{"compound": "Ti2KSbO6", "space_group": "C2/c", "method": "r²SCAN", "computed smallest direct gap including spin–orbit coupling (SOC) [eV]": 3.44}
{"compound": "SnTlCsBr6", "space_group": "P312", "method": "r2SCAN+rVV10", "computed smallest direct gap including spin–orbit coupling (SOC) [eV]": 2.10}